compound & case & method & remark & log10 of the rate constant of the reaction from the adsorbed state in s⁻¹ (250 °C) \\
\hline
methylated amorphous SiO$_2$ as a model for SiOCH, with 2.8 Si–CH$_3$ nm⁻² and 1.4 OH nm⁻² & reaction O-H* + RuCpEt(CO)2 → O-Ru(C5H5)(CO)2* + C2H6 (RuCpEt(CO)2 = dicarbonyl(cyclopentadienyl)(ethyl)ruthenium) at a full inhibitor layer of bis(dimethylamino)dimethylsilane (bound by SiMe2(NMe2)2 + H* → SiC4H12N* + C2H7N; 0.7 per nm²), lateral cell area 1.45 nm², under 10 Pa of gas & transition-state theory on HSE06-D3(BJ)//r²SCAN+rVV10 & not checked against measurements; an unconfirmed saddle; one patch of a glass that a learned potential made; the slab may have a lower form; with estimated vibrations & -9.2 \\
β-Si3N4(0001) with 6.0 OH and 6.0 NH per nm² & reaction O-H* + Hf(MeCp)2Me2 → O-Hf(MeCp)Me2* + MeCpH (Hf(MeCp)2Me2 = dimethylbis(methylcyclopentadienyl)hafnium), 1.50 nm² cell, gas at 10 Pa & transition-state theory on optB88-vdW//r²SCAN+rVV10 & r2SCAN+rVV10 missed its lab check on sticking probabilities; a lower path may exist; the slab has a lower form; with estimated vibrations & -2.2 \\